Simulation summary

## SiO2 glass, reaction Si-O + HCl → Si-Cl + H-O of one molecule with one Si-O bond, post-reaction structure for a 1.61 Å scissile bond chosen as representative, where the attacked silicon had 4 O ligands and the leaving oxygen bound 2 Si at 158° to the bond
r2SCAN+rVV10 results
remark: a learned potential made the glass
distance from the attacked Si to the leaving O: 3.27 Å
distance from the attacked Si to the molecule's Cl: 2.04 Å
distance from the molecule's Cl to the transferred H: 2.36 Å
distance from the leaving O to the transferred H: 0.96 Å

## low-k organosilicate glass (SiCOH) with a 1:1 CH3:Si ratio (Si22C22O33H66 supercell), reaction Si-O + H2 → Si-H + H-O of one molecule with one Si-O bond, single representative site, Si-O length 1.63 Å, attacked Si coordination 3 O + 1 C, leaving O coordination 2 Si, Si-O-Si angle 133 deg, intact molecule beside the bond
r2SCAN+rVV10 results
remark: the glass is a bond-switching model
distance from the attacked Si to the leaving O: 1.63 Å
distance from the attacked Si to the molecule's attacking H: 3.71 Å
distance from the molecule's attacking H to the transferred H: 0.74 Å
distance from the leaving O to the transferred H: 2.54 Å

## amorphous Si4O5N2, reaction Si-O + NH3 → Si-NH2 + H-O of one molecule with one Si-O bond, at one 1.61 Å bond picked as typical, with the attacked Si bonded to 3 O and 1 N, and the leaving O to 2 Si at an angle of 149° to the bond, in the product
r2SCAN+rVV10 results
remark: a learned potential made the glass; other bonds change too
distance from the attacked Si to the leaving O: 2.91 Å
distance from the attacked Si to the molecule's N: 1.77 Å
distance from the molecule's N to the transferred H: 3.23 Å
distance from the leaving O to the transferred H: 0.96 Å

## SiO2 (amorphous, Si:OH = 6:1, model formula Si36O75H6), reaction Si-O + H2 → Si-H + H-O of one molecule with one Si-O bond, initial state with the molecule next to one representative site: d(Si–O) = 1.61 Å, ∠Si–O–Si = 157°, attacked Si neighbors 4 O, leaving O neighbors 2 Si
r2SCAN+rVV10 results
remark: the glass is a bond-switching model
distance from the attacked Si to the leaving O: 1.61 Å
distance from the attacked Si to the molecule's attacking H: 2.82 Å
distance from the molecule's attacking H to the transferred H: 0.74 Å
distance from the leaving O to the transferred H: 2.60 Å